r²SCAN+rVV10 run on orthorhombic Eu₂InGe (Pbcm) finished: shear elastic modulus = 28 GPa, E = 71 GPa
r²SCAN+rVV10 run on monoclinic Tl₂Hg₃S₄ (C2/c) finished: shear elastic modulus = 14 GPa, E = 36 GPa
r²SCAN+rVV10 run on Rb2TeS (Pnma) finished: shear elastic modulus = 11 GPa, E = 28 GPa
r²SCAN+rVV10 run on Sc3Cu2Ga (P-3m1) finished: shear elastic modulus = 45 GPa, E = 117 GPa